First-principles data

At the DFT (r2SCAN) level, Mo4Nb5Hf (space group P4/mmm, tetragonal) shows a CIELAB lightness L* of 81, a CIELAB a* of 0.00, a color parameter b* of 2 and a C* of 2.
At the r2SCAN shifted to the HSE06 gap+SOC level, NpRb3Cs2O6 (space group C2/m, monoclinic) shows a long-wavelength index of refraction of 1.80, a high-frequency dielectric constant of 3.24, a refractive index n (λ = 589 nm) of 1.85, a double refraction at long wavelengths of 0.008, a birefringence at 589 nm of 0.009 and a reciprocal dispersive power of 23.
According to r2SCAN+rVV10 shifted to the HSE06 gap, K2MnSe2 (space group Ibam) has a direct optical absorption onset E_onset at 1 μm⁻¹ of 3.46 eV, a calculated E_onset − Eg of 0.18 eV, a direct optical absorption onset E_onset at 10 μm⁻¹ of 3.78 eV, an optical absorption coefficient for vertical transitions at a wavelength of 589 nm of 0.00 per μm and a limiting efficiency of a 0.5-micrometre-thick solar cell based on the direct absorption spectrum of 1.4 %.
According to r2SCAN+rVV10, Y4GeSbTe2 (space group P2/m, monoclinic) (remark: metallic, and in good metals electrons carry most of the heat) has a Pugh's ratio B/G of 1.57, a longitudinal sound velocity of 4.57 km s⁻¹, a transverse speed of sound of 2.68 km s⁻¹, a Debye velocity of 2.97 km s⁻¹, a ΘD of 290 K and a κ_min of 0.59 W m-1 K-1.